## CsEu(BH4)3 (P21212), 151Eu Mössbauer spectrum
r2SCAN results
Eu Mössbauer isomer shift with respect to EuF3: -13.9 mm/s
Eu Mössbauer quadrupole coupling constant e²qQ: 2.94 mm/s
electric field gradient V_zz at Eu: 2.34 ×10²¹ V/m²
η of the EFG at Eu: 0.44

## SrEuCl2F2 (#99), 151Eu Mössbauer resonance
r2SCAN results
Eu Mössbauer isomer shift with respect to EuF3: -14.7 mm/s
Eu Mössbauer quadrupole coupling constant e²qQ: 1.29 mm/s
electric field gradient V_zz at Eu: 1.03 ×10²¹ V/m²
η of the EFG at Eu: 0.00

## EuAu2Al2 (#129), 151Eu Mössbauer resonance
r2SCAN results
Eu Mössbauer isomer shift with respect to EuF3: -9.0 mm/s
Eu Mössbauer quadrupole coupling constant e²qQ: 7.02 mm/s
electric field gradient V_zz at Eu: 5.58 ×10²¹ V/m²
η of the EFG at Eu: 0.01

## EuRu2As2 (#139), 151Eu Mössbauer resonance
r2SCAN results
Eu Mössbauer isomer shift with respect to EuF3: -10.2 mm/s
Eu Mössbauer quadrupole coupling constant e²qQ: -12.03 mm/s
electric field gradient V_zz at Eu: -9.57 ×10²¹ V/m²
η of the EFG at Eu: 0.00

## BaEuCu2Sb2 (#164), 151Eu Mössbauer resonance
r2SCAN+rVV10 results
Eu Mössbauer isomer shift with respect to EuF3: -10.3 mm/s
Eu Mössbauer quadrupole coupling constant e²qQ: -0.68 mm/s
electric field gradient V_zz at Eu: -0.54 ×10²¹ V/m²
η of the EFG at Eu: 0.00

## EuHg (#221), 151Eu Mössbauer resonance
r2SCAN results
Eu Mössbauer isomer shift with respect to EuF3: -7.5 mm/s
Eu Mössbauer quadrupole coupling constant e²qQ: -1.56 mm/s
electric field gradient V_zz at Eu: -1.24 ×10²¹ V/m²
η of the EFG at Eu: 0.00

## EuGe3 (#194), 151Eu Mössbauer resonance
r2SCAN results
Eu Mössbauer isomer shift with respect to EuF3: -10.2 mm/s
Eu Mössbauer quadrupole coupling constant e²qQ: 5.50 mm/s
electric field gradient V_zz at Eu: 4.38 ×10²¹ V/m²
η of the EFG at Eu: 0.07

## Cs4EuSn3Se9 (#146), 151Eu Mössbauer resonance
r2SCAN+rVV10 results
Eu Mössbauer isomer shift with respect to EuF3: -10.7 mm/s
Eu Mössbauer quadrupole coupling constant e²qQ: -2.22 mm/s
electric field gradient V_zz at Eu: -1.77 ×10²¹ V/m²
η of the EFG at Eu: 0.00